Simulation summary

amorphous Ga-Zn-O with Ga:Zn = 1:5, Zn atom (with a share of the trapped electrons; neighbours O at 1.92 and 2.05 Å; nearest metal Zn at 2.41 Å; 1.84 Å from the defect) at an O vacancy holding one H (charge -1; as H on metal; the missing O was bonded to 4 Zn; nearest metals Zn at 1.6 Å, Zn at 1.8 Å, Zn at 1.8 Å, Zn at 2.5 Å and Zn at 3.4 Å) by HSE06 ΔSCF on r2SCAN geometries (remark: not checked against measurements; a learned potential made the glass; metals trap two of the electrons, and in HSE06 such forms are almost never as stable as charge +1; without the cell's charged background, about 0.2 eV higher per unit of positive charge) -> core-level Zn 2p binding-energy shift (relative to its element's mean in the defect-free film) 0.12 eV
amorphous oxide with a metal composition of In:Ga:Zn = 3:1:2, Zn atom (neighbours O at 1.95, 2.02, 2.03 and 2.04 Å; nearest metal Zn at 3.08 Å; 2.2 Å from the defect) at an O vacancy (charge +2; the missing O was bonded to 2 In and 1 Zn; nearest metals Zn at 2.2 Å, In at 2.6 Å, In at 2.6 Å, Zn at 2.9 Å and In at 3.1 Å) by r2SCAN ΔSCF (remark: not checked against measurements; a learned potential made the glass; without the cell's charged background, about 0.2 eV higher per unit of positive charge) -> core-level Zn 2p binding-energy shift (relative to its element's mean in the defect-free film) 0.53 eV
amorphous oxide with a metal composition of In:Ga:Zn = 5:1:6, Zn atom (neighbours O at 1.91, 1.95 and 2.04 Å; H at 1.60 Å; nearest metal In at 2.86 Å; 1.6 Å from the defect) at an O vacancy holding one H (charge -1; as H on metal; the missing O was bonded to 3 In and 1 Zn; nearest metals Zn at 1.7 Å, In at 1.9 Å, In at 2.7 Å, Zn at 3.1 Å and In at 3.2 Å) by r2SCAN ΔSCF (remark: not checked against measurements; a learned potential made the glass; metals trap two of the electrons, and in HSE06 such forms are almost never as stable as charge +1; without the cell's charged background, about 0.2 eV higher per unit of positive charge) -> core-level Zn 2p binding-energy shift (relative to its element's mean in the defect-free film) 0.45 eV
amorphous In-Zn-O with In:Zn = 1:2, Zn atom (neighbours O at 1.85, 1.89 and 1.98 Å; nearest metal Zn at 2.91 Å; 2.8 Å from the defect) at interstitial H (charge +1; as a hydroxyl; nearest metals Zn at 2.3 Å, In at 2.7 Å, Zn at 2.8 Å, In at 2.9 Å and Zn at 3.0 Å) by HSE06 ΔSCF on r2SCAN geometries (remark: not checked against measurements; a learned potential made the glass; includes a lasting rearrangement of the glass; without the cell's charged background, about 0.2 eV higher per unit of positive charge) -> core-level Zn 2p binding-energy shift (relative to its element's mean in the defect-free film) 0.51 eV
amorphous In-Zn-O with In:Zn = 1:3, Zn atom (with a share of the trapped electrons; neighbours O at 1.95 and 1.96 Å; nearest metal In at 2.72 Å; 1.53 Å from the defect) at an O vacancy with one H 3.5 Å away (charge -1; as H on metal; the missing O was bonded to 1 In and 3 Zn; the metals nearest to the vacant site are Zn at 1.5 Å, Zn at 2.0 Å, Zn at 2.1 Å, In at 2.1 Å and In at 3.5 Å) by HSE06 ΔSCF on r2SCAN geometries (remark: not checked against measurements; a learned potential made the glass; it may ionize in a larger cell; metals trap two of the electrons, and in HSE06 such forms are almost never as stable as charge +1; without the cell's charged background, about 0.2 eV higher per unit of positive charge) -> core-level Zn 2p binding-energy shift (relative to its element's mean in the defect-free film) 0.23 eV
amorphous Ga-Zn-O with Ga:Zn = 5:1, Zn atom (with a share of the trapped electrons; neighbours O at 2.05, 2.08 and 2.13 Å; nearest metal Ga at 2.60 Å; 1.84 Å from the defect) at an O vacancy (charge 0; the missing O was bonded to 2 Ga and 1 Zn; nearest metals Ga at 1.3 Å, Zn at 1.8 Å, Ga at 2.4 Å, Ga at 2.9 Å and Zn at 3.5 Å) by LAK ΔSCF on r2SCAN geometries (remark: not checked against measurements; a learned potential made the glass) -> core-level Zn 2p binding-energy shift (relative to its element's mean in the defect-free film) -0.19 eV
amorphous oxide with a metal composition of In:Ga:Zn = 1:3:6, Zn atom (neighbours O at 1.92, 1.96, 2.05 and 2.13 Å; nearest metal Zn at 2.59 Å; 3.98 Å from the defect) at interstitial H (charge +1; as a hydroxyl; nearest metals Zn at 2.3 Å, Zn at 2.4 Å, Ga at 2.5 Å, Zn at 2.6 Å and Ga at 2.7 Å) by r2SCAN ΔSCF (remark: not checked against measurements; a learned potential made the glass; without the cell's charged background, about 0.2 eV higher per unit of positive charge) -> core-level Zn 2p binding-energy shift (relative to its element's mean in the defect-free film) 0.38 eV
amorphous InGaZnO4 of low density (5.24 g/cm³), Zn atom (with a share of the trapped electrons; neighbours O at 1.95, 2.00 and 2.27 Å; nearest metal Ga at 2.35 Å; 2.57 Å from the defect) at interstitial H (charge -1; as a hydroxyl; nearest metals Zn at 2.6 Å, In at 2.7 Å, Ga at 3.4 Å, Ga at 3.5 Å and Zn at 3.6 Å) by LAK ΔSCF on r2SCAN geometries (remark: not checked against measurements; a learned potential made the glass; metals trap two of the electrons, and in HSE06 such forms are almost never as stable as charge +1; includes a lasting rearrangement of the glass; without the cell's charged background, about 0.2 eV higher per unit of positive charge) -> core-level Zn 2p binding-energy shift (relative to its element's mean in the defect-free film) 0.30 eV
amorphous Ga-Zn-O with Ga:Zn = 1:1, metal with a share of the trapped electrons at an O vacancy holding one H (charge -1; with two electrons trapped on metals) by LAK ΔSCF on r2SCAN geometries (remark: not checked against measurements; a learned potential made the glass; without the cell's charged background, about 0.2 eV higher per unit of positive charge; some sites may ionize in a larger cell; some sites aren't minima in HSE06; some sites include a lasting rearrangement of the glass) -> core-level Zn 2p binding-energy shift (relative to its element's mean in the defect-free film, mean over 23 sites where that is Zn) -0.12 eV, core-level Zn 2p binding-energy shift (relative to its element's mean in the defect-free film, lowest of 23 sites where that is Zn) -0.72 eV, core-level Zn 2p binding-energy shift (relative to its element's mean in the defect-free film, highest of 23 sites where that is Zn) 0.59 eV, core-level Zn 2p binding-energy shift (relative to its element's mean in the defect-free film, mean over the 4 sites where it's bonded to 2 O) 0.30 eV, core-level Zn 2p binding-energy shift (relative to its element's mean in the defect-free film, mean over the 18 sites where it's bonded to 3 O) -0.21 eV
amorphous Ga-Zn-O with Ga:Zn = 1:2, Zn atom (with a share of the trapped electrons; neighbours O at 1.96, 1.99 and 2.07 Å; nearest metal Ga at 2.55 Å; 1.65 Å from the defect) at an O vacancy (charge 0; the missing O was bonded to 1 Ga and 3 Zn; nearest metals Ga at 1.4 Å, Zn at 1.6 Å, Zn at 2.2 Å, Zn at 2.3 Å and Zn at 3.2 Å) by LAK ΔSCF on r2SCAN geometries (remark: not checked against measurements; a learned potential made the glass) -> core-level Zn 2p binding-energy shift (relative to its element's mean in the defect-free film) -0.48 eV